DFT results

formula	system	functional	average Born effective charge of Hf [e]	average Born effective charge of O [e]	average Born effective charge of N [e]
vacancy-compensated, anion-doped Pca2₁ HfO2 with N on 3.12% of anion sites and 1.56% of O sites empty	Hf32O61N2 cell, film with (111) orientation at +2% equibiaxial strain	r2SCAN+rVV10	5.15	-2.60	-3.04